Crystal & Space group & System & Theory & Result \\
\hline
alpha-Al2O3 & R-3c & Pt on Al's site, charge 0, spin 1/2, about C1 symmetry & DD-PBE0 on HSE06 geometries & total spin population on the Al atoms 0.00 electrons; total spin population on the O atoms 0.37 electrons; total spin population on the Pt atoms 0.63 electrons \\
aluminium nitride (AlN) & - & nearest-neighbor Be$_{Al}$–Ti$_{Al}$ pair, -1 charge state, S = 1/2, symmetry close to Cs & PBEsol on HSE06 geometries & total spin population on the Al atoms 0.10 electrons; total spin population on the Be atoms 0.00 electrons; total spin population on the N atoms 0.11 electrons; total spin population on the Ti atoms 0.79 electrons \\